Calculated properties

Crystal; System; Method; Remark; Result
a-Al₂O₃ slab with 7.2 surface OH per nm²; "reaction CHO2* + H* → H2 + CO2* at a full inhibitor layer of HCOOH (bound by HCOOH + OH* → CHO2* + H2O; 4.5 per nm²), 1.11 nm² cell"; transition-state theory on optB88-vdW//r2SCAN+rVV10; "r2SCAN+rVV10 missed its lab check on layers' densities and losses; a product that is written as adsorbed lies loose; one patch of a glass that a learned potential made; other bonds change too; the initial surface has a lower form; the loss may only thin the layer; the slab has a lower form; with estimated vibrations"; "log10 of the net turnover frequency in s⁻¹ at 150 °C, neglecting competing reactions -8.8; log10 of the net turnover frequency in s⁻¹ at 250 °C, neglecting competing reactions -4.6; log10 of the net turnover frequency in s⁻¹ at 350 °C, neglecting competing reactions -1.7; log10 of the net turnover frequency in s⁻¹ at 450 °C, neglecting competing reactions 0.4"
a-SiO₂ slab with 4.1 surface OH per nm²; "reaction O-H* + MoOCl4 → O-MoOCl3* + HCl at a full inhibitor layer of trimethoxy(propyl)silane (bound by Si(nPr)(OMe)3 + H* → SiC5H13O2* + CH4O; 2.8 per nm²), 1.45 nm² cell, gas at 10 Pa"; transition-state theory on optB88-vdW//r2SCAN+rVV10; "not checked against measurements; one patch of a glass that a learned potential made; the slab has a lower form; with estimated vibrations"; "log10 of the net turnover frequency in s⁻¹ at 250 °C, neglecting competing reactions -23.3; log10 of the net turnover frequency in s⁻¹ at 400 °C, neglecting competing reactions -18.3; log10 of the net turnover frequency in s⁻¹ at 550 °C, neglecting competing reactions -15.1"
pristine W(110); "reaction Ru(EtCp)2 → C14H17Ru* + H* (by C-H scission; Ru(EtCp)2 = bis(ethylcyclopentadienyl)ruthenium) at a full inhibitor layer of (dimethylamino)trimethylsilane (bound by SiMe3(NMe2) → SiC5H14N* + ½ H2; 2.0 per nm²), less one molecule per cell,, 1.48 nm² cell, gas at 10 Pa"; transition-state theory on optB88-vdW//r2SCAN+rVV10; "not checked against measurements; other bonds change too; with estimated vibrations"; "log10 of the net turnover frequency in s⁻¹ at 150 °C, neglecting competing reactions 4.2; log10 of the net turnover frequency in s⁻¹ at 250 °C, neglecting competing reactions 4.1; log10 of the net turnover frequency in s⁻¹ at 350 °C, neglecting competing reactions 4.1"
β-Si₃N₄(0001) surface terminated with 6.0 OH nm⁻² and 6.0 NH nm⁻²; reaction O-H* + HfCp2Me2 → O-Hf(C5H5)2Me* + CH4 (HfCp2Me2 = bis(cyclopentadienyl)dimethylhafnium), 1.50 nm² cell, gas at 10 Pa; transition-state theory on r2SCAN+rVV10; "this method missed its lab check on sticking probabilities; the slab has a lower form"; "log10 of the net turnover frequency in s⁻¹ at 150 °C, neglecting competing reactions 1.1; log10 of the net turnover frequency in s⁻¹ at 250 °C, neglecting competing reactions 0.5; log10 of the net turnover frequency in s⁻¹ at 350 °C, neglecting competing reactions 0.2; log10 of the net turnover frequency in s⁻¹ at 450 °C, neglecting competing reactions -0.1"
a-HfO₂ slab with 6.7 surface OH per nm²; "reaction [C4H4N]* + Hf(NMe2)4 → NMe2* + [C4H4N]Hf(NMe2)3 (Hf(NMe2)4 = tetrakis(dimethylamido)hafnium) at a full inhibitor layer of pyrrole (bound by pyrrole + OH* → C4H4N* + H2O; 3.3 per nm²), 1.19 nm² cell, gas at 10 Pa"; transition-state theory on ωB97M-V//r2SCAN+rVV10; "not checked against measurements; from a constrained structure, not a true saddle; in the adsorbed product the ligand only bridges to the surface; one patch of a glass that a learned potential made; other bonds change too; the constraint may raise the top; with estimated vibrations"; "log10 of the net turnover frequency in s⁻¹ at 150 °C, neglecting competing reactions -11.4; log10 of the net turnover frequency in s⁻¹ at 250 °C, neglecting competing reactions -10.6; log10 of the net turnover frequency in s⁻¹ at 350 °C, neglecting competing reactions -10.1"
bare TiN(100) surface; "reaction Mo(NtBu)2(NMe2)2 → Mo(NtBu)2(NMe2)* + NMe2* (Mo(NtBu)2(NMe2)2 = bis(tert-butylimido)bis(dimethylamido)molybdenum) at a full inhibitor layer of pyridine (bound by pyridine → C5H4N* + ½ H2; 4.5 per nm²), less one molecule per cell,, 1.78 nm² cell, gas at 10 Pa"; transition-state theory on r2SCAN+rVV10; "not checked against measurements; a product has no bond to the surface, and might desorb; from a constrained structure, not a true saddle; the product can fall back, so it assumes a further step that takes 1 s; with estimated vibrations"; "log10 of the net turnover frequency in s⁻¹ at 150 °C, neglecting competing reactions -22.8; log10 of the net turnover frequency in s⁻¹ at 250 °C, neglecting competing reactions -22.1; log10 of the net turnover frequency in s⁻¹ at 350 °C, neglecting competing reactions -21.6"
pristine Mo(110); "reaction Mo-[C3H7Si]* + MoCl5 → Mo-MoCl4* + [C3H7Si]Cl at a full inhibitor layer of trichloro(propyl)silane (bound by Si(nPr)Cl3 → SiC3H7* + 3 Cl*; 2.0 per nm²), 1.54 nm² cell, gas at 10 Pa"; transition-state theory on rev-vdW-DF2//r2SCAN+rVV10; "not checked against measurements; a higher saddle may lie on the way; from a constrained structure, not a true saddle; its electronic state is in doubt; other bonds change too; the product can fall back, so it assumes a further step that takes 1 s; with estimated vibrations"; "log10 of the net turnover frequency in s⁻¹ at 250 °C, neglecting competing reactions 1.6; log10 of the net turnover frequency in s⁻¹ at 400 °C, neglecting competing reactions 2.7; log10 of the net turnover frequency in s⁻¹ at 550 °C, neglecting competing reactions 2.1"
pristine Cu(111); "reaction [C8H17S]* + HfCp(NMe2)3 → NMe2* + [C8H17S]Hf(C5H5)(NMe2)2 (HfCp(NMe2)3 = (cyclopentadienyl)tris(dimethylamido)hafnium) at a full inhibitor layer of 1-octanethiol (bound by OctSH → C8H17S* + ½ H2; 6.1 per nm²), less one molecule per cell,, 1.48 nm² cell, gas at 10 Pa"; transition-state theory on r2SCAN+rVV10; "not checked against measurements; a lower path may exist; from a constrained structure, not a true saddle; the final products' energy is unknown; with estimated vibrations"; "log10 of the net turnover frequency in s⁻¹ at 150 °C, neglecting competing reactions -71.1; log10 of the net turnover frequency in s⁻¹ at 250 °C, neglecting competing reactions -58.0; log10 of the net turnover frequency in s⁻¹ at 350 °C, neglecting competing reactions -49.1"
pristine Ru(0001); "reaction [C11H19O2]* + Ru(tmm)(CO)3 → [C11H19O2]Ru(tmm)(CO)2* + CO (Ru(tmm)(CO)3 = tricarbonyl(trimethylenemethane)ruthenium) at a full inhibitor layer of 2,2,6,6-tetramethyl-3,5-heptanedione (enol) (bound by Hthd → C11H19O2* + ½ H2; 1.9 per nm²), 1.57 nm² cell, gas at 10 Pa"; transition-state theory on optB88-vdW//r2SCAN+rVV10; "not checked against measurements; an unconfirmed saddle; with estimated vibrations"; "log10 of the net turnover frequency in s⁻¹ at 150 °C, neglecting competing reactions -15.6; log10 of the net turnover frequency in s⁻¹ at 250 °C, neglecting competing reactions -12.9; log10 of the net turnover frequency in s⁻¹ at 350 °C, neglecting competing reactions -11.0"